Calculated properties

optB86b-vdW run on Pb3GeSn2 (space group P3m1) finished: average DOS within approximately ±0.2 eV of the Fermi level = 0.200 states/eV per atom
PBE run on WNbO4 (space group Cmmm), shear strain of +6.75% between the [001] and [100] directions (remark: doubtful: the average over energy may be far from the value at the Fermi level itself, and can even change the other way) finished: average DOS within approximately ±0.2 eV of the Fermi level = 0.477 states/eV per atom
PBE+D3(BJ) run on Al6SiGe (space group P-6m2), +3% uniaxial strain parallel to [1-100] (remark: doubtful: the k-mesh, or the interpolation on it, may be too coarse) finished: average DOS within approximately ±0.2 eV of the Fermi level = 0.446 states/eV per atom
PBE run on BiMgLaSb (space group P4/nmm) finished: average DOS within approximately ±0.2 eV of the Fermi level = 0.521 states/eV per atom, Hill-averaged shear modulus GH = 25.48 GPa, Hill-averaged Young's modulus = 64.71 GPa, single-crystal elastic constant C11 = 74.38 GPa, single-crystal elastic constant C12 = 36.25 GPa, single-crystal elastic constant C13 = 32.89 GPa
rev-vdW-DF2 run on GePbCSn (space group P3m1), pressure: 1 GPa finished: average DOS within approximately ±0.2 eV of the Fermi level = 0.304 states/eV per atom
rSCAN run on Ga4MgBa (space group Pmmm) finished: average DOS within approximately ±0.2 eV of the Fermi level = 0.403 states/eV per atom
LDA run on VCl3 (space group R-3), at 2 GPa finished: average DOS within approximately ±0.2 eV of the Fermi level = 0.866 states/eV per atom, spin polarization around the Fermi energy = 100 %, maximum atom-resolved spin moment = 1.653 Bohr magnetons
r2SCAN run on TaNb2WC4 (space group Pmm2), +4.5% biaxial strain in the (001) plane finished: average DOS within approximately ±0.2 eV of the Fermi level = 0.653 states/eV per atom
PBEsol run on NbTa3C4 (space group Cmmm) finished: average DOS within approximately ±0.2 eV of the Fermi level = 0.324 states/eV per atom
PBE run on alpha-magnesium, pressure: 6 GPa (remark: doubtful) finished: average DOS within approximately ±0.2 eV of the Fermi level = 0.329 states/eV per atom
LDA run on Ni2CoMnB2 (space group Fmm2) finished: average DOS within approximately ±0.2 eV of the Fermi level = 0.892 states/eV per atom, spin polarization around the Fermi energy = -10.72 %, maximum atom-resolved spin moment = 1.824 Bohr magnetons
PBEsol run on Ta3Ge2Si4 (space group C2), +2% uniaxial strain parallel to [100] finished: average DOS within approximately ±0.2 eV of the Fermi level = 0.368 states/eV per atom